Calculations on the (100) surface of CaNiPN in P4/nmm (5.4 Å film) with PBEsol+DMFT yield a maximum dynamically screened moment of a d shell in the paramagnetic state of 0.029 μ_B, a largest instantaneous d-electron local moment of 0.729 μ_B and a mass enhancement m*/m of 1.022.
With r²SCAN, we obtain for a mercury substitutional on silver (HgAg) in chalcopyrite silver aluminum ditelluride (1 in 8) an a-axis length of 6.466 Å, a c lattice constant of 11.96 Å, a mean distance between the dopant and its 4 nearest neighbours of 2.958 Å and a change in cell volume per atom of 1.593 %.
With HSE, we obtain for a selenium substitutional on mercury (SeHg) in stannite-type Cu₂HgGeS₄ (1 in 4) a calculated largest gap near EF of 1.242 eV and a calculated energy gap between occupied and unoccupied states of 1.242 eV. Experiment gives undoped Cu2HgGeS4 (high-temperature orthorhombic, Pmn21) a band gap of 1.6 eV.
With GGA-PBEsol, we obtain for Hf2S in P63/mmc a ΔHf of -1.12 eV/atom.
Calculations on a fluorine substitutional on carbon (FC) in HfRu₃C (hafnium ruthenium carbide) in #221 (1 in 8) with HSE03 yield a density of states N(E) averaged over approximately EF ± 0.4 eV of 0.442 states/eV per atom.
With PBEsol+SOC, we obtain for a (112̄0) slab of NdAlH₆ (neodymium aluminum hydride) in #166 (6.3 Å film) a γ_surf of 0.53 J/m^2.
Calculations on a neutral Ag vacancy in Ba4Ag2Ga in R-3m (28-atom cell) with HSEsol yield a density of states N(E) averaged over approximately EF ± 0.4 eV of 0.684 states/eV per atom.
With rVV10, we obtain for a lead substitutional on silver (PbAg) in AgNCO in #11 (1 in 8) a total magnetization of the cell of 0.992 μ_B and a maximum local spin moment of 0.172 μ_B.
With rev-vdW-DF2, we obtain for a neutral mercury vacancy (VHg) (next to 1 Se and 3 Te) in Cd₂Hg₄Se₃Te₃ in #8 (36-atom cell) a calculated energy gap between occupied and unoccupied states of 0.000 eV.
With r²SCAN, we obtain for NaAg₅As₂S₈ in #6 a ρ of 4.364 g/cm3, a mean distance to the closest neighbouring atom of 2.325 Å, an a-axis length of 6.578 Å, a lattice parameter b of 8.026 Å, a c lattice constant of 6.982 Å and a conventional-cell β of 90.97 °.
Calculations on a lanthanum substitutional on europium (LaEu) (site 1 of 2) in Eu₂GeSe₄ in #4 (1 in 8) with HSE yield a maximum local spin moment of 6.948 μ_B.
Calculations on a (112̄0) slab of Mg₂Pb₂SnS₅ (magnesium lead tin sulfide) in #160 (7.9 Å film) with r2SCAN+rVV10+SOC (remark: doubtful: it includes the strain energy of another functional's geometry) yield a γ_surf of 0.44 J/m^2.
Calculations on trirutile Ta₂VO₆ with HISS (remark: not the ground state) yield a calculated energy gap between occupied and unoccupied states of 2.391 eV and a maximum local spin moment of 2.404 μ_B.
With r²SCAN, we obtain for a lead substitutional on aluminum (PbAl) in Ti₅NbAl₂C₄ (titanium niobium aluminum carbide) in #164 (16.7% Pb) an a-axis length of 3.101 Å, a c lattice constant of 18.73 Å, a mean distance between the dopant and its 12 nearest neighbours of 3.023 Å and a change in cell volume per atom of 1.107 %.
Calculations on a (110) slab of MnFe₂F₈ (manganese iron fluoride) in #121 (10.0 Å film) with HSE (remark: not the ground state) yield a γ_surf of 0.51 J/m^2.
Calculations on a (100) slab of Sc₄GeO₈ in #12 (15.1 Å film) with HSE yield a CBM depth below vacuum of 4.29 eV.